Simulation summary

With r2SCAN, we obtain for Al2MoO6 (P42/mnm) an electron effective mass of 1.04 electron masses. Calculations on Li5PS4Cl2 (Amm2) (+1.5% uniaxial strain along [010]) with PBE yield an electron effective mass of 1.26 electron masses. With PBEsol, we obtain for CdSnSi2O6 (C2/c) (+2.4% (001) biaxial strain, out-of-plane dimension fixed) an electron effective mass of 1.85 electron masses. Calculations on WMo3O8 (Pmm2) with rev-vdW-DF2 yield an electron effective mass of 0.65 electron masses. With r2SCAN+D4, we obtain for an atomically thin sheet of Sb2AsPSe8 (remark: doubtful) an electron effective mass of 0.41 electron masses. With PBEsol, we obtain for HfNiGe (F-43m) an electron effective mass of 0.61 electron masses. Calculations on WMoS2Se2 (P3m1) (+1% biaxial strain in the (0001) plane, other dimensions held) with GLLB-SC (remark: doubtful: the k-points may have missed a band edge, or a crossing of bands) yield an electron effective mass of 0.57 electron masses. With PBEsol, we obtain for BaCaHf2O6 (Imm2) an electron effective mass of 0.80 electron masses. Calculations on ScIn2AlN4 (C2/m) with PBEsol yield an electron effective mass of 0.19 electron masses. With PBEsol, we obtain for titanium dioxide (P3221) ((0001) plane strained biaxially by +2.4%) an electron effective mass of 1.14 electron masses. Measurements on unstrained TiO2 (anatase, I41/amd) find an electron mass of 1 m_e (approximate). With PBE+D3(BJ), we obtain for Sn2Pt2S7Se (Cm) (-3% uniaxial strain along [100]) an electron effective mass of 0.41 electron masses. Calculations on SrAl2SnO6 (I-42m) with AM05 yield an electron effective mass of 0.32 electron masses. With PBE+U, we obtain for SrAl2PbO6 (Imm2) (remark: doubtful: the gap is so narrow that the bands may be inverted) an electron effective mass of 0.25 electron masses. With PW91, we obtain for Li4AsH (I41/a) (-0.75% [001] uniaxial strain) an electron effective mass of 0.32 electron masses. Calculations on silver sulfide bromide (R3) with PBEsol yield an electron effective mass of 0.21 electron masses. Calculations on Bi2TaSbO8 (Cm) (+1.5% (010) biaxial strain, out-of-plane dimension fixed) with PBE yield an electron effective mass of 1.03 electron masses. Calculations on an atomically thin sheet of ordered Ge0.5Sn0.5SSe with PBEsol (remark: doubtful) yield an electron effective mass of 0.34 electron masses. Calculations on Ge2Sc2STe4 (Cm) with r2SCAN (remark: doubtful) yield an electron effective mass of 0.83 electron masses. With revTPSS, we obtain for RbPbI2Br (Pmmm) (at 3 GPa) (remark: doubtful) an electron effective mass of 0.23 electron masses. Calculations on Sc3GaO6 (R3) (at p = 10 GPa) with PBEsol yield an electron effective mass of 0.82 electron masses. With r2SCAN, we obtain for BaSrHfSnO6 (Pmmm) (-1.6% uniaxial strain along [010]) an electron effective mass of 0.37 electron masses. With GFN1-xTB (tight binding), we obtain for GaB3N4 (Imm2) (at p = 3 GPa) an electron effective mass of 0.67 electron masses. Calculations on bismuth telluride (R-3m) ((0001) plane strained biaxially by -1.5%) with optB86b-vdW yield an electron effective mass of 0.09 electron masses. Experiment gives unstrained Bi2Te3 (tetradymite, R-3m) an electron mass of 0.58 m_e (density-of-states). Calculations on Li2Sr2CTe (Pmn21) (-1.6% [100] uniaxial strain) with PBEsol yield an electron effective mass of 0.18 electron masses. With PBEsol, we obtain for wurtzite CdS (P63mc) an electron effective mass of 0.12 electron masses. When it is measured, the electron mass is 0.2 m_e (300 K). Calculations on Ge2Si (Imm2) (at p = 4 GPa) with PBE (remark: doubtful) yield an electron effective mass of 0.26 electron masses. Calculations on ordered YIn0.5Ga0.5O3 (P-6m2) with LDA yield an electron effective mass of 0.37 electron masses. Calculations on marcasite FeS2 (Pnnm) with r2SCAN (remark: doubtful) yield an electron effective mass of 1.60 electron masses. Calculations on high quartz (silica) ((11-20) plane strained biaxially by +1.6%) with PBE yield an electron effective mass of 0.52 electron masses. In experiments on SiO2 (amorphous), the electron mass is 0.5 m_e (film, tunnelling effective mass, thermally grown thin oxide, Fowler-Nordheim tunnelling). Calculations on SrAl2TiO6 (P-3m1) (lattice fixed to that of SrAl2HfO6) with PBE (remark: doubtful) yield an electron effective mass of 4.45 electron masses. Calculations on BaPbSn2O6 (Amm2) with PBEsol yield an electron effective mass of 0.23 electron masses. With PBEsol, we obtain for TlGeI3 (R3m) an electron effective mass of 0.16 electron masses.